DFT results

Q: What does ωB97M-V//ωB97X-D3(BJ) give for the homogeneous gas-phase protolytic reaction between Nb(CH3)3Cl2 and CH3OH producing Nb(CH3O)(CH3)2Cl2 and CH4 (remark: this method missed its lab check on activation energies)?
A: The ΔH‡ (298 K, singlet path, vs. separated reactants) is 30.5 kJ mol⁻¹.

Q: What does DFT-HSE06 give for F_O–Y_Zr in baddeleyite (ZrO2) (charge -1, spin 1/2, on the O site with 3 Zr at a mean 2.09 Å, about C1 symmetry, nucleus: Zr with 6 O at 2.09 to 2.30 Å and 1 F at 2.18 Å, with the most spin) (remark: hardly checked against measurements for such a metal; much of the isotropic part may be the PAW potential's error; the isotropic part is numerically unsure by about 3 MHz; the orbital term is left out, and may be large; the isotropic part lacks core polarization)?
A: The zirconium-91 principal hyperfine coupling (smallest in magnitude) is 26.5 MHz, the zirconium-91 principal hyperfine coupling (intermediate in magnitude) is 53.5 MHz and the ⁹¹Zr principal hyperfine coupling constant of largest magnitude is 65.4 MHz.

Task: estimate the r²SCAN-D4//ωB97X-D3(BJ) result for the reactant complex (RC) for TaBr5 + (CH3)3CNH2 → Ta((CH3)3CNH)Br4 + HBr (protolysis, gas phase) (singlet) (remark: not checked against measurements).
Answer: H(298 K) − ΣH(free reactants, 298 K) -110.1 kJ mol⁻¹

Task: estimate the ωB97M-V/SMD//B3LYP-D4 with no outer waters result for [La(C10H12N2O8)(H2O)3]⁻ in aqueous solution (roughly capped square antiprismatic, singlet, ligand bound by 2 amine N and 4 carboxyl O; ligand, in any protonation state: ethylenediaminetetraacetate).
Answer: intrinsic atomic orbital partial charge on lanthanum 1.58 e, intrinsic atomic orbital charge on the ethylenediaminetetraacetate ligand -2.81 e, mean IAO fragment charge per aquo ligand 0.08 e and charge of the most positive hydrogen atom in the intrinsic atomic orbital basis 0.419 e

Task: estimate the transition-state theory with Eckart tunneling on r²SCAN-D4//ωB97X-D3(BJ) result for the abstraction SiCl(CH3)3(g) + CF3(g) → SiCl(CH2)(CH3)2(g) + CHF3(g).
Answer: log₁₀[k∞(100 °C)/(cm³ molec⁻¹ s⁻¹)] -16.4, log₁₀[k∞(200 °C)/(cm³ molec⁻¹ s⁻¹)] -15.9, log₁₀[k∞(300 °C)/(cm³ molec⁻¹ s⁻¹)] -15.6 and log₁₀[k∞(400 °C)/(cm³ molec⁻¹ s⁻¹)] -15.3

Task: estimate the rev-vdW-DF2//r²SCAN+rVV10 result for the etch step *Sn + *OH + HBr(g) → *Sn-Br + H2O(g) (HBr turning OH into H2O) on hydroxylated rutile SnO2(110), with 4.7 terminal OH and 4.7 bridging OH per nm² (1.29 nm² cell) (remark: not checked against measurements; a higher saddle may lie on the way; a lower path may exist; sensitive to the slab's thickness; the saddle covers only a later part of the step; the saddle covers only part of the step).
Answer: activation energy of the reverse reaction starting from the adsorbed products 0.77 eV

Task: estimate the DFT-r2SCAN result for the point defect Sb_La in A-La2O3 (net spin 0 μB at charge 0 and 1 μB at charge -1) (remark: one charge is never the lowest (negative U); such energies were too low in their lab check).
Answer: vertical optical ionization energy, electron to the conduction band, initial charge state -1 2.27 eV

Q: What does harmonic transition-state theory on RPBE//rev-vdW-DF2 give for SiHCl3* dissociation to SiHCl2* + Cl* on the (111) face of Si-terminated CoSi2 carrying 1.8 PF3 per nm² (1.12 nm² cell) (remark: the reactant is unbound in this method, so this means little)?
A: The lg(k_fwd/s⁻¹) at 200 °C is -3.5, the lg(k_fwd/s⁻¹) at 300 °C is -0.7 and the lg(k_fwd/s⁻¹) at 400 °C is 1.2.

Task: estimate the DFT-r2SCAN result for an O atom (bonded to 2 Ga and 1 Zn at 1.83 to 1.94 Å) in amorphous Ga-Zn oxide (Ga:Zn = 1:1) (defect-free, quenched sample 5) (remark: such values missed their lab check; a learned potential made the glass).
Answer: ¹⁷O quadrupole coupling constant (C_Q) 5.36 MHz and asymmetry ηQ of the quadrupole coupling tensor 0.14

Q: What does RPBE on r²SCAN geometries give for Pt on Ta's site in TaN [P-6m2] (remark: not checked against measurements)?
A: The solution energy of Pt relative to bulk Pt and bulk Ta is 4.39 eV.

Q: What does DFT-r2SCAN give for yttrium-doped ZrO2 in the polar Pca2_1 phase, Y on 12.5% of cation sites with compensating V_O on 3.12% of O sites (clamped to the polar phase's (001) plane at -2% biaxial strain, in its own lowest orientation, one quasi-random Zr28Y4O62 cell) (remark: not checked against measurements; a more distorted form of the stress-free polar phase is lower)?
A: The energy relative to the polar o-phase (Pca2_1) film is -23.8 meV per formula unit.

Task: estimate the rev-vdW-DF2 result for the H-transfer step AlH3(N(CH3)3)* → AlH2(N(CH3)3)* + H* on Ir(111) carrying 6.8 preadsorbed Cl per nm² (1.03 nm² cell) (remark: this method missed its lab check on clean surfaces' barriers; the saddle has no imaginary mode on a rigid slab).
Answer: transition-state energy referenced to the vapor-phase reactant -4.59 eV